DFT results

Bi2CaS2O2 (No. 8) was studied in SevenNet-0 (machine-learned potential), where its elastic-constant Debye temperature T_D equals 136.6 K.
Within MACE-MPA-0 (machine-learned potential), RuTiSr2O6 (No. 225) is found to have an elastic-constant Debye temperature T_D of 503.4 K.
GaPdZrMg (No. 216) was studied in PBEsol, where its elastic-constant Debye temperature T_D equals 297.0 K.
Within PBEsol, AgAlMo5Ti (No. 25) is found to have an elastic-constant Debye temperature T_D of 421.3 K.
Sc2Se3 (scandium(III) selenide) (No. 71) was studied in r2SCAN, where its elastic-constant Debye temperature T_D equals 319.0 K.
Within PBEsol, MoHfTiSi6 (No. 3) is found to have an elastic-constant Debye temperature T_D of 623.1 K.
Within PBEsol, Al4Ga2N3P3 (No. 8) is found to have an elastic-constant Debye temperature T_D of 574.0 K.
Within PBEsol, ordered Sc0.5In0.5YN2 (No. 12) is found to have an elastic-constant Debye temperature T_D of 584.1 K.
Cu4CdSrO6 (No. 25) was studied in MACE-MPA-0 (machine-learned potential), where its elastic-constant Debye temperature T_D equals 303.6 K.
NiRu2 (No. 139) was studied in SOGGA, where its elastic-constant Debye temperature T_D equals 533.8 K.
Ti3CuRh2 (No. 65) was studied in PBEsol, where its elastic-constant Debye temperature T_D equals 317.7 K.
Within PBEsol, CoFeNbSi (No. 216) is found to have an elastic-constant Debye temperature T_D of 455.9 K.
Within PBEsol, AgNi2Ge (No. 123) is found to have an elastic-constant Debye temperature T_D of 286.1 K.
Within PBEsol, GaNiP (No. 216) is found to have an elastic-constant Debye temperature T_D of 316.0 K.
PtW5 (No. 65) was studied in r2SCAN, where its elastic-constant Debye temperature T_D equals 292.4 K.
Al4GaAs2N3 (No. 5) was studied in PET-OMAD-S (machine-learned potential), where its elastic-constant Debye temperature T_D equals 562.3 K.
Within PBEsol, AlZnCu4 (No. 12) is found to have an elastic-constant Debye temperature T_D of 342.6 K.
GeTa3C3Sn (No. 38) was studied in PBEsol, where its elastic-constant Debye temperature T_D equals 229.5 K.
Sc2MgSeS2Te (No. 1) was studied in PBEsol, where its elastic-constant Debye temperature T_D equals 169.4 K.
Ga3In3SbAs5 (No. 25) was studied in PBEsol, where its elastic-constant Debye temperature T_D equals 263.1 K.
Within PBEsol, CaSrAsI (No. 160) is found to have an elastic-constant Debye temperature T_D of 220.6 K.
Within PET-OMat-S (machine-learned potential), ordered In0.4Al0.6As0.6Sb0.4 (No. 44) is found to have an elastic-constant Debye temperature T_D of 265.0 K.
PbSrBa2Te2S2 (No. 10) was studied in PET-MAD-S 1.6 (machine-learned potential), where its elastic-constant Debye temperature T_D equals 213.5 K.
Within SevenNet-0 (machine-learned potential), ordered In0.5Al0.25Ga0.25Se (No. 1) is found to have an elastic-constant Debye temperature T_D of 135.9 K.